{"compound": "SiO2", "space_group": "P6222", "method": "DFT-PBE", "remark": "doubtful", "hole mass (harmonic mean over directions) [m_e]": 3.038}
{"compound": "ordered W0.5Mo0.5Se2", "space_group": "C2/m, monoclinic", "system": "two-dimensional structure, 1 layer", "method": "vdW-DF-C09", "hole mass (harmonic mean over directions) [m_e]": 0.559}
{"compound": "KCsB6H6", "space_group": "F-43m, cubic", "method": "DFT-PBEsol", "hole mass (harmonic mean over directions) [m_e]": 3.399, "shear modulus (Hill average) [GPa]": 5.73, "Young's modulus (Hill average) [GPa]": 15.25, "highest zone-centre vibration of the computed cell [cm⁻¹]": 2501, "energy of mixing from KB3H3 and CsB3H3 in the Fm-3m structure [meV/atom]": 8.304, "Poisson's ratio (Hill average)": 0.331}
{"compound": "SnPtS4", "space_group": "C2/m", "method": "MS2", "hole mass (harmonic mean over directions) [m_e]": 0.602}
{"compound": "Pb3SiGe2Cl18", "space_group": "R32, rhombohedral", "method": "PBE+D3(BJ)", "hole mass (harmonic mean over directions) [m_e]": 3.285}
{"compound": "ordered Sn0.5Si0.5O2", "space_group": "C2, monoclinic", "method": "DFT-PBE", "remark": "doubtful", "hole mass (harmonic mean over directions) [m_e]": 4.746}
{"compound": "La4Hf3TiO14", "space_group": "R-3m", "method": "PW91", "remark": "doubtful", "hole mass (harmonic mean over directions) [m_e]": 0.699}
{"compound": "MoO2Br2", "space_group": "Cc", "system": "sheet, 1 layer", "method": "vdW-DF2", "hole mass (harmonic mean over directions) [m_e]": 1.184}